{"compound": "TlCrMo2O8", "space_group": "P-3m1", "method": "DFT (r2SCAN)", "largest spin moment on one atom [μB]": 2.800}
{"compound": "CdMnZnS3", "space_group": "Imm2", "system": "-0.75% biaxial strain in the (001) plane", "method": "DFT-PBEsol", "largest spin moment on one atom [μB]": 3.879, "energy relative to the unstrained cell [meV/atom]": 0.511, "mean in-plane stress, positive in tension [GPa]": -0.451}